Q: What does DFT-LDA give for Cu6SbAsS8 [Pm] (-1.2% equibiaxial strain in (100))?
A: The average DOS within approximately ±0.4 eV of the Fermi level is 0.320 states/eV per atom.

Q: What does PBE+D3(BJ) give for Mo3SnS4Se4 [Pmm2] (-0.75% equibiaxial strain in (010))?
A: The average DOS within approximately ±0.4 eV of the Fermi level is 0.240 states/eV per atom and the average in-plane stress (tensile positive) is -1.287 GPa.

Task: estimate the r²SCAN result for ScNi6AsP3 [P-6m2] (-2.4% axial strain in the [0001] direction).
Answer: average DOS within approximately ±0.4 eV of the Fermi level 0.520 states/eV per atom

Task: estimate the GGA-PBE result for CrTiNbN3 [P-3m1] (P-3m1 site ordering, fraction of unlike pairs = 33%).
Answer: average DOS within approximately ±0.4 eV of the Fermi level 0.385 states/eV per atom, spin polarization around the Fermi energy -5.77 % and max. atomic spin moment m_s 2.658 μ_B

Q: What does WC give for PdRuFe4 [Cmme]?
A: The average DOS within approximately ±0.4 eV of the Fermi level is 1.454 states/eV per atom, the spin polarization around the Fermi energy is -3.16 % and the max. atomic spin moment m_s is 2.773 μ_B.

Task: estimate the optB88-vdW result for Fe2GeC4 [Fd-3m] (in the Fe2GeO4 lattice).
Answer: average DOS within approximately ±0.4 eV of the Fermi level 0.631 states/eV per atom, spin polarization around the Fermi energy -8.46 % and max. atomic spin moment m_s 1.544 μ_B

Task: estimate the r²SCAN result for Mo5B6 [Cmmm].
Answer: average DOS within approximately ±0.4 eV of the Fermi level 0.378 states/eV per atom

Task: estimate the rev-vdW-DF2 result for WHf2SiO8 [P3m1].
Answer: average DOS within approximately ±0.4 eV of the Fermi level 0.393 states/eV per atom

Task: estimate the RPBE result for L10 MnPt (remark: doubtful: the run may have ended in a false, metastable or unconverged electronic or spin state).
Answer: average DOS within approximately ±0.4 eV of the Fermi level 0.540 states/eV per atom and max. atomic spin moment m_s 3.437 μ_B
Measurements on it find an ordered moment of 4.3 μB (for Mn, atomically ordered).

Q: What does r2SCAN+rVV10 give for VW3S8 [Imm2]?
A: The average DOS within approximately ±0.4 eV of the Fermi level is 0.223 states/eV per atom.

Q: What does GGA-PBEsol give for Pd7Se2 [P2_1/c] (-1.2% equibiaxial strain in (010))?
A: The average DOS within approximately ±0.4 eV of the Fermi level is 0.561 states/eV per atom, the energy relative to the unstrained structure is 2.161 meV atom⁻¹ and the average in-plane stress (tensile positive) is -1.858 GPa.

Task: estimate the rev-vdW-DF2 result for Sn8S3Se3Te2 [Pm] (on the lattice of Ge8S3Se3Te2).
Answer: average DOS within approximately ±0.4 eV of the Fermi level 0.105 states/eV per atom

Task: estimate the GGA-PBEsol result for Nb3MoCo8 [P-4m2] (external pressure of 6 GPa) (remark: doubtful: a missing or small moment may come from starting with too little spin, or none).
Answer: average DOS within approximately ±0.4 eV of the Fermi level 1.589 states/eV per atom

Q: What does DFT-LDA give for TiV4Si3 [I4/mcm] (-1.2% equibiaxial strain in (001)) (remark: doubtful: the average over energy may be far from the value at the Fermi level itself, and can even change the other way)?
A: The average DOS within approximately ±0.4 eV of the Fermi level is 0.800 states/eV per atom.

Q: What does GGA-PBE give for Ta2NbWO8 [Imm2] (+1.6% equibiaxial strain in (001))?
A: The average DOS within approximately ±0.4 eV of the Fermi level is 0.388 states/eV per atom.

Q: What does DFT-LDA give for NbMo2ReS8 [P3m1] (+3% equibiaxial strain in (0001), other strain components zero)?
A: The average DOS within approximately ±0.4 eV of the Fermi level is 0.388 states/eV per atom.